r²SCAN+rVV10 predicts that the TiN/Al₀.₆₇Sc₀.₃₃N/TiN stack in short circuit ((0001)-oriented wurtzite film, Ti-terminated (111) electrodes) (8 cation planes thick, ordered alloy with zigzag chains of the rarer cation, rock-salt TiN strained to fit the film, abrupt single-domain model, polarized from bottom to top, with one added H atom in the layer of cation plane 2 from the bottom, one per 55 Å², neutral cell, planes counted from the interface that the polarization points away from) (remark: not checked against measurements; the electrode is strained by up to 5.6%) has an out-of-plane polar off-centering of cations relative to anions in cation plane 1 of 0.55 Å, an out-of-plane polar off-centering of cations relative to anions in cation plane 2 of 0.53 Å, an out-of-plane polar off-centering of cations relative to anions in cation plane 3 of 0.55 Å, an out-of-plane polar off-centering of cations relative to anions in cation plane 4 of 0.55 Å, an out-of-plane polar off-centering of cations relative to anions in cation plane 5 of 0.55 Å and an out-of-plane polar off-centering of cations relative to anions in cation plane 6 of 0.55 Å.